WAu3 (Pmmn) was studied in DFT (LDA), where its DOS within ~0.4 eV of E_F equals 1.004 states/eV per atom.

Within r²SCAN+SOC, CuAu3Ag2In4Sn2 (Pmm2, no. 25) (remark: doubtful: the k-mesh, or the interpolation on it, may be too coarse) is found to have a DOS within ~0.4 eV of E_F of 0.396 states/eV per atom.

Ca4Co3Ir3Pb2 (R-3m) (+3% biaxial strain in the (0001) plane) was studied in DFT (PBEsol), where its DOS within ~0.4 eV of E_F equals 0.997 states/eV per atom, its degree of spin polarisation around E_F equals -37.11 %, its highest spin magnetic moment among all atomic sites equals 1.213 μ_B, its E_strain equals 18.42 meV per atom and its average in-plane stress (tensile positive) equals 5.182 GPa.

CoSn (P2_1/c, no. 14) (cell parameters taken from IrSn) was studied in DFT (PBEsol) (remark: doubtful: the average over energy may be far from the value at the Fermi level itself, and can even change the other way), where its DOS within ~0.4 eV of E_F equals 0.836 states/eV per atom.

Within hybrid DFT (HSE06), La12Sn3Al (P4/mmm, no. 123) (cell parameters taken from La12Zn3Al) is found to have a DOS within ~0.4 eV of E_F of 0.975 states/eV per atom.

Within r²SCAN+D3(BJ), Mo2V2STe7 (P3m1, no. 156) is found to have a DOS within ~0.4 eV of E_F of 0.305 states/eV per atom, a degree of spin polarisation around E_F of 21.90 % and a highest spin magnetic moment among all atomic sites of 1.263 μ_B.

Within WC, Au9InSn2 (P-6m2) is found to have a DOS within ~0.4 eV of E_F of 0.322 states/eV per atom.

Within MVS, InGaAlSb3 (P1, no. 1) (P1 atomic arrangement) (remark: doubtful: the cells may differ in a second way, such as a distortion that only some of them made, so their differences needn't come from the stated change) is found to have a DOS within ~0.4 eV of E_F of 0.392 states/eV per atom.

MoFe3B4 (Cm, no. 8) was studied in DFT (r2SCAN), where its DOS within ~0.4 eV of E_F equals 0.467 states/eV per atom, its degree of spin polarisation around E_F equals -38.87 %, its highest spin magnetic moment among all atomic sites equals 2.504 μ_B and its energy per atom referenced to the Pm atomic arrangement equals 31.41 meV per atom.

Within DFT (r2SCAN), TiNbW2Al12 (Pmmm, no. 47) (+0.5% [100] uniaxial strain) is found to have a DOS within ~0.4 eV of E_F of 0.313 states/eV per atom, an E_strain of 0.233 meV per atom and a uniaxial tensile stress (negative in compression) of 0.899 GPa.

Within hybrid DFT (HSE06), V12Cu3Ni (I4/mmm, no. 139) (cell parameters taken from Ti12Cu3Ni) is found to have a DOS within ~0.4 eV of E_F of 0.925 states/eV per atom.

ordered Hf0.5Zr0.5In3 (P4/nmm, no. 129) was studied in vdW-DF-cx, where its DOS within ~0.4 eV of E_F equals 0.322 states/eV per atom.

Nb2Ni (Cmmm, no. 65) (Cmmm atomic arrangement) was studied in r²SCAN+rVV10, where its DOS within ~0.4 eV of E_F equals 1.035 states/eV per atom and its energy per atom referenced to the Fmmm atomic arrangement equals 95.27 meV per atom.

CrHgTe4 (P2/m, no. 10) was studied in DFT (r2SCAN), where its DOS within ~0.4 eV of E_F equals 0.413 states/eV per atom and its highest spin magnetic moment among all atomic sites equals 3.039 μ_B.

Within hybrid DFT (HSE06), Pt3Ni5Ge3Si5 (Cm, no. 8) (at 3 GPa) is found to have a DOS within ~0.4 eV of E_F of 0.225 states/eV per atom.

Within rVV10, Fe3SiTe2 (P6_3/mmc, no. 194) is found to have a DOS within ~0.4 eV of E_F of 0.922 states/eV per atom, a degree of spin polarisation around E_F of -32.00 %, an isotropic shear modulus μ (Hill approximation) of 21.34 GPa, an aggregate Young's modulus Y (VRH) of 55.93 GPa, a stiffness matrix element C11 of 124.0 GPa and a stiffness matrix element C12 of 64.14 GPa.